First-principles data

According to ωB97M-V/SMD//B3LYP-D4, the aqueous oxidation of the Ge-H bond of GeH(SiH3)(OH)-H (a cluster model of SiGe) by H2O2 (3 further explicit waters, etchant at 1 mol/L, one-step oxidation) (remark: this method missed its lab check; probably too high, as this functional overestimates saddles with a long O-O bond) has an electronic energy of the transition state relative to the separated reactants (Ge-O forms, H-O forms, Ge-H breaks, O-O breaks and 4 H transfers) of 114.9 kJ/mol.
According to optB88-vdW//rev-vdW-DF2, the reaction 1/2 [Cu(Me-amd)]2(g) → Cu(s) + CH3CHNCH3(g) + HCN(g) + 1/2 H2(g) (Me-amd: N,N'-dimethylacetamidinate) (remark: this method missed its lab check, putting depositions too far uphill) has a ZPE-uncorrected reaction energy (electronic energies only) of 1.39 eV, a reaction free energy ΔG(T = 200 °C, p$_{i}$ = 1 bar for each gas) of -0.36 eV, a reaction free energy ΔG(T = 300 °C, p$_{i}$ = 1 bar for each gas) of -0.67 eV and a reaction free energy ΔG(T = 400 °C, p$_{i}$ = 1 bar for each gas) of -0.99 eV.